GGA-PBEsol gives A15 Ti3Pd a softest optical mode frequency at q = 0 (negative if unstable) of 136.8 1/cm.